Simulation summary

CoAlGe (P4/nmm), -1% (110) biaxial strain by PET-OMat-S (machine-learned potential) -> volume 14.2 Å³ per atom